Crystal & Symmetry & Theory & Result \\
\hline
Ag6ZnGa8 & R-3 & r²SCAN & mean atoms-in-molecules (AIM) basin volume for Ag 19.0 Å3; mean atoms-in-molecules (AIM) basin volume for Zn 16.4 Å3; mean atoms-in-molecules (AIM) basin volume for Ga 17.8 Å3 \\
C$_{7}$H$_{9}$Br$_{4}$NTi & Aea2 & r2SCAN+rVV10 & mean atoms-in-molecules (AIM) basin volume for N 12.1 Å3; mean atoms-in-molecules (AIM) basin volume for H 6.4 Å3; mean atoms-in-molecules (AIM) basin volume for Ti 9.3 Å3; mean atoms-in-molecules (AIM) basin volume for C 10.2 Å3; mean atoms-in-molecules (AIM) basin volume for Br 38.7 Å3 \\
AgGeF$_{6}$ & P$\bar{1}$ & r²SCAN & mean atoms-in-molecules (AIM) basin volume for Ag 15.3 Å3; mean atoms-in-molecules (AIM) basin volume for Ge 5.5 Å3; mean atoms-in-molecules (AIM) basin volume for F 13.8 Å3 \\
Ca$_{2}$NbMoO$_{6}$ & C2/m & r2SCAN+U & mean atoms-in-molecules (AIM) basin volume for Ca 12.0 Å3; mean atoms-in-molecules (AIM) basin volume for Nb 8.8 Å3; mean atoms-in-molecules (AIM) basin volume for Mo 12.0 Å3; mean atoms-in-molecules (AIM) basin volume for O 13.2 Å3 \\
BaZn$_{5}$Ga$_{7}$ & Imm2 & r²SCAN & mean atoms-in-molecules (AIM) basin volume for Ba 25.1 Å3; mean atoms-in-molecules (AIM) basin volume for Zn 15.9 Å3; mean atoms-in-molecules (AIM) basin volume for Ga 18.9 Å3 \\
UMoC$_{2}$ & Pnma & r²SCAN & mean atoms-in-molecules (AIM) basin volume for U 16.1 Å3; mean atoms-in-molecules (AIM) basin volume for Mo 12.7 Å3; mean atoms-in-molecules (AIM) basin volume for C 10.9 Å3 \\
Nb$_{2}$InC (niobium indium carbide) & R3m & r²SCAN & mean atoms-in-molecules (AIM) basin volume for Nb 14.6 Å3; mean atoms-in-molecules (AIM) basin volume for In 22.7 Å3; mean atoms-in-molecules (AIM) basin volume for C 11.2 Å3 \\
RhPtAl$_{2}$ & P4/mmm & r²SCAN & mean atoms-in-molecules (AIM) basin volume for Pt 23.6 Å3; mean atoms-in-molecules (AIM) basin volume for Rh 21.5 Å3; mean atoms-in-molecules (AIM) basin volume for Al 5.1 Å3 \\